## Pd4Be3Si (R3)
DFT (r2SCAN) results
magnetization M: 0.00 μB/atom

## Sc₃ON (R3̄)
DFT (r2SCAN) results
remark: the magnetic order is undecided
magnetization M: 0.28 μB/atom

## K5Te (Pmmn)
DFT (r2SCAN) results
magnetization M: 0.00 μB/atom

## CsCuZnTe2 (I-4m2)
hybrid DFT (HSE06) results
magnetization M: 0.00 μB/atom